GaP, complex formed by S at the P position and a missing Ga atom, charge -1, spin 1/2, about Cs symmetry, nucleus: P with 4 Ga at 2.36 to 2.38 Å, 3.95 Å from the atom with the most spin, mean of 2 alike; HSE06 hybrid DFT (remark: the isotropic part lacks core polarization); principal ³¹P hyperfine value (smallest in size) 6.90 MHz; principal ³¹P hyperfine value (middle in size) 7.15 MHz; principal ³¹P hyperfine value (largest in size) 34.3 MHz